Computed values

| Compound | System | Method | Remark | log10 of the net rate per site in s⁻¹ at 150 °C, ignoring competing reactions | log10 of the net rate per site in s⁻¹ at 250 °C, ignoring competing reactions | log10 of the net rate per site in s⁻¹ at 350 °C, ignoring competing reactions |
|---|---|---|---|---|---|---|
| amorphous SiO2 with 4.1 OH per nm² | reaction O-[C4H12NSi]* + AlMe2(OiPr) → O-AlMe(OiPr)* + [C4H12NSi]Me (AlMe2(OiPr) = isopropoxodimethylaluminium) at a full inhibitor layer of bis(dimethylamino)dimethylsilane (bound by SiMe2(NMe2)2 + H* → SiC4H12N* + C2H7N; 2.1 per nm²), less one molecule per cell,, 1.45 nm² cell, gas at 10 Pa | transition-state theory on ωB97M-V//r2SCAN+rVV10 | not checked against measurements; one patch of a glass that a learned potential made; the reference layer relaxed to a lower form; the slab has a lower form; with estimated vibrations | -13.6 | -8.9 | -7.6 |